Computed values

When PbHf2B (P6_3/mmc, hexagonal) is calculated with DFT (r2SCAN), the volume is 19.2 A^3/atom.